Calculated properties

With HSE, we obtain for Tl2MnSiS4 (#121) (fixed Tl2MnSiSe4 cell) a mean nearest-neighbor separation of 2.483 angstrom and an average distance from the S site to its 2 nearest neighbors of 2.343 angstrom. With r²SCAN, we obtain for RuIrNi4Al2C (P4/mmm) (+3.6% uniaxial strain along [110], other dimensions held) a mean nearest-neighbor separation of 2.203 angstrom, a minimum first-shell coordination distance d_min of Ir of 1.993 angstrom and a longest Ir bond length in the first coordination shell of 1.993 angstrom. Calculations on Ni2CoCuIn2 (#156) (+3% biaxial strain in (0001), no Poisson relaxation) with GGA-PBEsol yield a mean nearest-neighbor separation of 2.551 angstrom, a minimum first-shell coordination distance d_min of Cu of 2.588 angstrom and a longest Cu bond length in the first coordination shell of 2.997 angstrom. With r2SCAN+D3(BJ), we obtain for TiNb3S8 (P-3m1) (-3% biaxial strain in the (0001) plane, other dimensions held) a mean nearest-neighbor separation of 2.422 angstrom, a minimum first-shell coordination distance d_min of Ti of 2.405 angstrom and a longest Ti bond length in the first coordination shell of 2.405 angstrom. Calculations on Lu3O8 (#189) (fixed U3O8 cell) with GGA-PBEsol yield a mean nearest-neighbor separation of 2.153 angstrom and an average distance from the Lu site to its 6 nearest neighbors of 2.167 angstrom. Calculations on chalcopyrite zinc germanium diarsenide (#122) (+3% biaxial strain in (100), no Poisson relaxation) with HSE yield a mean nearest-neighbor separation of 2.492 angstrom, a minimum first-shell coordination distance d_min of As of 2.481 angstrom and a longest As bond length in the first coordination shell of 2.521 angstrom. Calculations on PtCo3Ga4 (#146) (fixed PtPd3Ga4 cell) with r²SCAN yield a mean nearest-neighbor separation of 2.482 angstrom and an average distance from the Co site to its 13 nearest neighbors of 2.803 angstrom. Calculations on CaSc2Zn6 (#191) (fixed CaLa2Zn6 cell) with GGA-PBEsol yield a mean nearest-neighbor separation of 2.734 angstrom and an average distance from the Sc site to its 12 nearest neighbors of 3.158 angstrom. With GGA-PBEsol, we obtain for CsKNaAs (#164) (fixed CsKNaP cell) a mean nearest-neighbor separation of 3.249 angstrom and an average distance from the As site to its 3 nearest neighbors of 2.995 angstrom. Calculations on Ag8In3 (#12) (strained +3.6% in shear between [100] and [010]) with r²SCAN yield a mean nearest-neighbor separation of 2.885 angstrom, a minimum first-shell coordination distance d_min of Ag of 2.875 angstrom and a longest Ag bond length in the first coordination shell of 3.045 angstrom. With r²SCAN, we obtain for Cu2SnAs2 (#122) (fixed Cu2GeAs2 cell) a mean nearest-neighbor separation of 2.358 angstrom and an average distance from the Sn site to its 4 nearest neighbors of 2.553 angstrom. With r²SCAN, we obtain for Y2V2O7 (Fd-3m) (+2.25% biaxial strain in the (111) plane, other dimensions held) a mean nearest-neighbor separation of 2.020 angstrom, a minimum first-shell coordination distance d_min of Y of 2.193 angstrom and a longest Y bond length in the first coordination shell of 2.200 angstrom. With GGA-PBEsol, we obtain for PuGa2 (P6/mmm) (+2.25% biaxial strain in the (11-20) plane, other dimensions held) a mean nearest-neighbor separation of 2.781 angstrom, a minimum first-shell coordination distance d_min of Ga of 2.618 angstrom and a longest Ga bond length in the first coordination shell of 2.666 angstrom. With HSE, we obtain for SrCdYTaO6 (#216) (fixed SrMgYTaO6 cell) a mean nearest-neighbor separation of 2.085 angstrom and an average distance from the Cd site to its 6 nearest neighbors of 2.046 angstrom. Calculations on A15 triniobium aluminide (-1.5% [001] uniaxial strain, lateral dimensions fixed) with r²SCAN yield a mean nearest-neighbor separation of 2.627 angstrom, a minimum first-shell coordination distance d_min of Al of 2.875 angstrom and a longest Al bond length in the first coordination shell of 2.889 angstrom. Calculations on CuGaP2Se6 (P-31c) (on the lattice of AgGaP2Se6) with HSE06+D3 yield a mean nearest-neighbor separation of 2.296 angstrom and an average distance from the Cu site to its 6 nearest neighbors of 2.739 angstrom. With r2SCAN+rVV10, we obtain for NbMoSeTe3 (P-6m2) (-2.25% uniaxial strain along [1-100], other dimensions held) a mean nearest-neighbor separation of 2.696 angstrom, a minimum first-shell coordination distance d_min of Nb of 2.603 angstrom and a longest Nb bond length in the first coordination shell of 2.778 angstrom. Calculations on Hg3AsCl2Br (#6) with GGA-PBEsol (remark: doubtful) yield a mean nearest-neighbor separation of 2.559 angstrom. Calculations on Ta6Zr6PdPt3 (#146) (fixed Ta6Nb6PdPt3 cell) with r²SCAN yield a mean nearest-neighbor separation of 2.655 angstrom and an average distance from the Zr site to its 14 nearest neighbors of 3.008 angstrom. With r²SCAN, we obtain for Mg7Se5Te2 (#160) (+2% [11-20] uniaxial strain, lateral dimensions fixed) a mean nearest-neighbor separation of 2.610 angstrom, a minimum first-shell coordination distance d_min of Mg of 2.582 angstrom and a longest Mg bond length in the first coordination shell of 2.804 angstrom. With HSE, we obtain for In4Al3P5As2 (R3m) (+3% uniaxial strain along [11-20], other dimensions held) a mean nearest-neighbor separation of 2.466 angstrom, a minimum first-shell coordination distance d_min of As of 2.456 angstrom and a longest As bond length in the first coordination shell of 2.656 angstrom. With r²SCAN, we obtain for SrCaSnP2 (#36) (fixed SrCaZnP2 cell) a mean nearest-neighbor separation of 2.724 angstrom and an average distance from the Sn site to its 4 nearest neighbors of 2.777 angstrom. With HSE06+D3, we obtain for C6FI2N3O6 (#5) (+2% [001] uniaxial strain, lateral dimensions fixed) a mean nearest-neighbor separation of 1.372 angstrom, a minimum first-shell coordination distance d_min of F of 1.316 angstrom and a longest F bond length in the first coordination shell of 1.316 angstrom. Calculations on Mg3Pt3Zn2 (#71) (+1.5% biaxial strain in (001), no Poisson relaxation) with r²SCAN yield a mean nearest-neighbor separation of 2.703 angstrom, a minimum first-shell coordination distance d_min of Mg of 2.747 angstrom and a longest Mg bond length in the first coordination shell of 2.932 angstrom. With HSE, we obtain for Al5Sb3Se3 (#25) (+2.4% [010] uniaxial strain, lateral dimensions fixed) a mean nearest-neighbor separation of 2.480 angstrom, a minimum first-shell coordination distance d_min of Se of 2.333 angstrom and a longest Se bond length in the first coordination shell of 2.516 angstrom. With r²SCAN, we obtain for RuCuAl4 (#123) (+2.25% biaxial strain in (001), no Poisson relaxation) a mean nearest-neighbor separation of 2.543 angstrom, a minimum first-shell coordination distance d_min of Al of 2.539 angstrom and a longest Al bond length in the first coordination shell of 2.563 angstrom. Calculations on HgCd3S3Te (P3m1) (on the lattice of HgMg3S3Te) with GGA-PBEsol yield a mean nearest-neighbor separation of 2.523 angstrom and an average distance from the Cd site to its 4 nearest neighbors of 2.574 angstrom. Calculations on InAgTeSe (P2/m) (on the lattice of YAgTeSe) with r²SCAN yield a mean nearest-neighbor separation of 2.830 angstrom and an average distance from the In site to its 8 nearest neighbors of 3.081 angstrom. With r²SCAN, we obtain for Ca2HfBiO6 (#146) (+3% [1-100] uniaxial strain, lateral dimensions fixed) a mean nearest-neighbor separation of 2.158 angstrom, a minimum first-shell coordination distance d_min of Ca of 2.346 angstrom and a longest Ca bond length in the first coordination shell of 2.506 angstrom. Calculations on Bi4SSeTe4 (R3m) (+2% uniaxial strain along [11-20], other dimensions held) with r2SCAN+rVV10 yield a mean nearest-neighbor separation of 3.027 angstrom, a minimum first-shell coordination distance d_min of S of 3.015 angstrom and a longest S bond length in the first coordination shell of 3.046 angstrom. With r2SCAN+rVV10, we obtain for NiV2Se6 (C2/m) (on the lattice of NiNb2Se6) a mean nearest-neighbor separation of 2.415 angstrom and an average distance from the V site to its 7 nearest neighbors of 2.560 angstrom. With r²SCAN, we obtain for Mg4ZrAg5 (P4/mmm) (+1% biaxial strain in the (110) plane, other dimensions held) a mean nearest-neighbor separation of 2.881 angstrom, a minimum first-shell coordination distance d_min of Ag of 2.865 angstrom and a longest Ag bond length in the first coordination shell of 3.586 angstrom.